Simulation summary

When TiAl₂ (P6₂22) is calculated with DFT (r2SCAN), the average DOS within approximately ±0.2 eV of the Fermi level is 1.152 states/eV per atom. When Sc2BiAs (R-3m) is calculated with LAK (remark: doubtful: it includes the strain energy of another functional's geometry), the ΔE_f is -0.97 eV atom⁻¹. We ran DSH on RbSi (P-62m) and found that its calculated E_gap is 2.61 eV. When KAg3TiSe4 (P-43m) is calculated with hybrid DFT (HSE06), the average electron effective mass is 0.65 m_0. When In3Ga2AlAs6 (P3m1) is calculated with PET-MAD-S 1.6 (machine-learned potential), the G_H is 31.56 GPa, the Young's modulus E in the Hill approximation is 80.66 GPa, the elastic constant C11 is 104.1 GPa, the elastic constant C12 is 42.96 GPa, the elastic constant C13 is 30.12 GPa and the elastic constant C33 is 131.1 GPa. We ran DFT (r2SCAN) on B7N4P3 (I-4m2) and found that its lowest Γ-point phonon frequency excluding acoustic modes (imaginary reported as negative) is 191.7 1/cm, its lattice thermal conductivity (κ_xx + κ_yy + κ_zz)/3 at 300 K is 96.81 W/(m·K), its κ_L perpendicular to c at 300 K is 117.2 W/(m·K) and its κ_l,avg (300 K, no isotope scattering) is 104.7 W/(m·K). We ran vdW-DF3-opt1 on MgSn2HgTe4 (P2/m) and found that its average DOS within approximately ±0.2 eV of the Fermi level is 0.302 states/eV per atom. When Te₂Se (P6₃mc) (at 1.5 GPa) is calculated with r²SCAN+D3(BJ) (remark: without LO-TO splitting), the highest phonon wavenumber at q = 0 (without LO–TO splitting) is 208 1/cm. When SbSeS (Cm) is calculated with HSE06+D3(BJ) (remark: doubtful: the cell and its end members may not have kept one structure), the enthalpy of mixing ΔH_mix from the C2/m end members SbSe₂ and SbS₂ is 9.748 meV per atom. We ran DFT (LDA) on KNaZnTe₂ (I4̄m2) and found that its elastic constant C33 is 44.11 GPa, its elastic constant C44 is 4.25 GPa, its ν_VRH is 0.339, its aggregate compressional wave velocity V_P is 2.878 km s⁻¹, its transverse sound velocity v_t of the polycrystalline aggregate is 1.421 km s⁻¹ and its θ_D from elastic constants is 155.4 K. We ran GAM on HfZrCSe (R3m) and found that its average DOS within approximately ±0.2 eV of the Fermi level is 0.126 states/eV per atom. When Ta₂Pd (P4/nmm) (+1.5% shear strain between [001] and [100]) is calculated with hybrid DFT (HSE06), the average DOS within approximately ±0.2 eV of the Fermi level is 0.651 states/eV per atom, the energy difference ΔE with respect to the unstrained lattice is 1.181 meV per atom and the τ_shear is 1.468 GPa. We ran DFT (LDA) on SrCa₂O₃ (P3̄m1) (at 6 GPa) and found that its calculated lowest direct band-gap energy E_dir is 3.505 eV. We ran r²SCAN+D3(BJ)+SOC on TaPt₂S₃TeSe₂ (Cm) and found that its average DOS within approximately ±0.4 eV of the Fermi level is 0.357 states/eV per atom. We ran rMS-RPBEl on Ti₃Fe₂Zn (P4/mmm) (at 2.5 GPa) and found that its average DOS within approximately ±0.2 eV of the Fermi level is 0.354 states/eV per atom. When BeCdSe2 (Pmc21) is calculated with PET-OMat-S (machine-learned potential), the compression modulus is 56 GPa. We ran GAM on Mg3Zn2O5 (R-3m) (+0.8% biaxial strain in the (0001) plane) and found that its energy difference ΔE with respect to the unstrained lattice is 1.047 meV per atom and its ⟨σ_∥⟩ (tension positive) is 2.633 GPa. We ran DD-r²SCANH on Mg₄Cl₃FAt₄ (I4̄2m) and found that its calculated E_gap is 3.16 eV. When Ag₆As₂O₆SeS (R3) is calculated with DFT (PBEsol) (remark: doubtful), the mean electronic dielectric constant ε_∞ is 8.015 and the n_∞ (orientational average) is 2.831. When BaBi2Al2O7 (R32) is calculated with hybrid DFT (HSE06), the calculated E_gap is 4.64 eV. When HfNbZnC (P-3m1) is calculated with DFT (PBEsol), the compression modulus is 149 GPa. When Al2AsSb (P3m1) is calculated with DFT (PBEsol), the ΔE_f is -0.23 eV atom⁻¹. We ran DFT (r2SCAN) on Li₂Zn₂AsP (Cm) and found that its ΔE_f is -0.60 eV atom⁻¹. When Cs₃VO₄ (Imm2) is calculated with DFT (r2SCAN), the ΔE_f is -2.33 eV atom⁻¹.